Calculated properties

Task: estimate the G0W0 from r²SCAN, before the exciton result for HfGeO4 (I41/a, #88).
Answer: calculated fundamental gap from G0W0 without electron–hole interaction 6.91 eV

Task: estimate the G0W0 from r²SCAN, before the exciton result for monoclinic ScOF (P21/c).
Answer: calculated fundamental gap from G0W0 without electron–hole interaction 7.45 eV

Q: What does G0W0 from r²SCAN, before the exciton give for ScInTe3 (R3m, #160)?
A: The calculated fundamental gap from G0W0 without electron–hole interaction is 1.52 eV.

Task: estimate the G0W0 from r²SCAN, before the exciton result for CdAl12O19 (P63/mmc, #194).
Answer: calculated fundamental gap from G0W0 without electron–hole interaction 4.67 eV

Task: estimate the G0W0 from r²SCAN, before the exciton result for ScAsO3 (R3m, #160).
Answer: calculated fundamental gap from G0W0 without electron–hole interaction 6.41 eV

Q: What does G0W0 from r²SCAN, before the exciton give for InAl2N3 (P63mc, #186)?
A: The calculated fundamental gap from G0W0 without electron–hole interaction is 2.78 eV.

Q: What does G0W0 from r²SCAN, before the exciton give for Sr2AgTaO6 (P21/m, #11)?
A: The calculated fundamental gap from G0W0 without electron–hole interaction is 1.34 eV.

Task: estimate the G0W0 from r²SCAN, before the exciton result for Sc2TiO5 (Cmcm).
Answer: calculated fundamental gap from G0W0 without electron–hole interaction 5.41 eV

Task: estimate the G0W0 from r²SCAN, before the exciton result for SnB4S7 (Pmn21).
Answer: calculated fundamental gap from G0W0 without electron–hole interaction 3.32 eV

Task: estimate the G0W0 from r²SCAN, before the exciton result for PtSnO4 (I41md, #109).
Answer: calculated fundamental gap from G0W0 without electron–hole interaction 2.53 eV

Q: What does G0W0 from r²SCAN, before the exciton give for CdAl4Sb4S (R3m, #160)?
A: The calculated fundamental gap from G0W0 without electron–hole interaction is 1.56 eV.

Task: estimate the G0W0 from r²SCAN, before the exciton result for chalcopyrite LiGaTe2 (I-42d).
Answer: calculated fundamental gap from G0W0 without electron–hole interaction 2.98 eV

Task: estimate the G0W0 from r²SCAN, before the exciton result for Ag2HgGeTe4 (I-4, #82).
Answer: calculated fundamental gap from G0W0 without electron–hole interaction 0.41 eV

Q: What does G0W0 from r²SCAN, before the exciton give for Ca2SnO4 (Pbam)?
A: The calculated fundamental gap from G0W0 without electron–hole interaction is 5.18 eV.